Computed values

Q: What does PBEsol ΔSCF on r2SCAN+rVV10 geometries give for a surface Ir atom (bonded to 9 Ir, and to I of the adsorbate; level with the adsorbate-free surface's top heavy atom; one of 3 alike) beside reacted HI (split into I (on Ir) and H (on Ir)) on clean (111) surface of iridium (adsorbed at an areal density of 0.98/nm²) (remark: its lab check passed, but had no case like this; other products may be lower)?
A: The Ir 4f7/2 binding energy (referenced to the Fermi level, calibrated to one measured line) is 60.46 eV and the Ir 4f7/2 CLS relative to the substrate component is -0.35 eV.